Crystal	Symmetry	Method	Result
ZrSnS4	Pmn21	r²SCAN+rVV10	single-crystal elastic constant C11 141 GPa; single-crystal elastic constant C12 31.2 GPa; single-crystal elastic constant C13 10.5 GPa; single-crystal elastic constant C22 111 GPa; single-crystal elastic constant C23 12.0 GPa; single-crystal elastic constant C33 30.8 GPa
CaPdIn4	Cmcm	r2SCAN	calcium 3d density of states at the Fermi energy per eV per calcium atom 0.28; palladium 4d density of states at the Fermi energy per eV per palladium atom 0.15; indium 5s density of states at the Fermi energy per eV per indium atom 0.063; indium 5p density of states at the Fermi energy per eV per indium atom 0.28